Computed values

GFN1-xTB (tight binding) gives ordered Zr0.2Ti0.8N (I4/m) ((001)-plane biaxial strain: +1%) an energy relative to the unstrained cell of 2.858 meV/atom and a mean in-plane stress, positive in tension of 3.965 GPa. MACE-MPA-0 (machine-learned potential) gives PtNiGeSi (P21/m) (+3% uniaxial strain along [100]) an energy relative to the unstrained cell of 5.113 meV/atom and a uniaxial stress, positive in tension of 3.633 GPa. rev-vdW-DF2 predicts that TaNbP2 (Imm2) (+1% biaxial strain in the (001) plane) has an energy relative to the unstrained cell of 3.878 meV/atom and a mean in-plane stress, positive in tension of 3.793 GPa. PET-OMAD-S (machine-learned potential) gives WO3 (Pm-3m) ((111)-plane biaxial strain: -0.8%) an energy relative to the unstrained cell of 1.616 meV/atom and a mean in-plane stress, positive in tension of -2.341 GPa. PBE predicts that MgZnO2 (R3m) (+1% biaxial strain in the (0001) plane) has an energy relative to the unstrained cell of 1.707 meV/atom and a mean in-plane stress, positive in tension of 2.402 GPa. PBEsol gives SnGeS3Se (Ima2) (+1.5% biaxial strain in the (001) plane) an energy relative to the unstrained cell of 2.630 meV/atom and a mean in-plane stress, positive in tension of 1.315 GPa. PET-OMat-S (machine-learned potential) gives NbWMo2 (Cmm2) (+3% strain along the [100] axis, no transverse cell relaxation) an energy relative to the unstrained cell of 17.63 meV/atom and a uniaxial stress, positive in tension of 11.10 GPa. PBE gives LaYO3 (P3m1) (-1.5% axial strain in the [1-100] direction) an energy relative to the unstrained cell of 0.356 meV/atom and a uniaxial stress, positive in tension of -0.609 GPa.